Simulation summary

With SG4, we obtain for KGeH₃ (No. 11) an atomic volume of 16.1 Å3/atom.

With DFT-PBEsol, we obtain for MgLa2SiO6 (R-3) an electron band mass of 1.01 m0.

With r2SCAN+rVV10, we obtain for MgCu₂HfTe₄ (No. 121) an E_f of -0.49 eV/atom.

With DFT (r2SCAN), we obtain for Cs₂KInBr₄ (No. 10) a lowest optical phonon frequency at Γ (imaginary shown as negative) of 13.45 cm-1, a mean electronic dielectric constant ε_∞ of 2.956 and a zero-frequency electronic refractive index (directional average) of 1.719.

Calculations on Ga2Al2P3Bi (P3m1) with GFN1-xTB (tight binding) yield a G_H of 23.79 GPa, a modulus of elasticity (Hill average) of 62.54 GPa, a second-order elastic constant C11 of 92.84 GPa, a second-order elastic constant C12 of 43.70 GPa, a second-order elastic constant C13 of 31.56 GPa and a second-order elastic constant C33 of 105.7 GPa.

Calculations on TiSiC₂ (No. 160) (ε_biax = +2% in the (0001) plane, all other strains zero) with HISS yield a theoretical E_g of 2.10 eV.

With rev-vdW-DF2, we obtain for YAl₂Ge₂ (No. 164) a density of states within about 0.2 eV of the Fermi energy of 0.308 states/eV per atom.

With DFT-PBEsol, we obtain for ordered PdIn₀.₅Al₀.₅ (No. 225) a Debye temperature Θ_D from the average sound velocity of 243.3 K.